First-principles data

We ran r²SCAN on KGdF4 [P-6] (remark: the magnetic order is undecided) and found that its largest site-resolved magnetic moment is 6.90 μB, its μ0M is 0.97 T and its energy change from FM to the most stable non-FM ordering is 0.0 meV per magnetic atom.

When EuW2Si2C [No. 123] is calculated with r²SCAN, the largest site-resolved magnetic moment is 6.58 μB, the μ0M is 0.80 T, the Fermi-level spin polarization magnitude is 15 % and the energy change from FM to the most stable non-FM ordering is 5 meV per magnetic atom.